When an O dangling bond (backed by three Hf) with added H near the interface of amorphous HfO2 on monolayer WS2 (1.9 Å into the amorphous HfO2 from interface 1) is calculated with r2SCAN+rVV10 (remark: one site in one model; shallow levels aren't counted; a lower structure may be missing), the stable charge state across the band gap of monolayer WS2 is 0.00 e.